- gaseous Ba(hfac)2, hfac: hexafluoroacetylacetonato: PBE0-D3(BJ) Ba-O bond length (central atom to ligand) 2.558 Å, q_IAO of the central Ba 1.89 e, Bader charge of the central Ba atom 1.74 e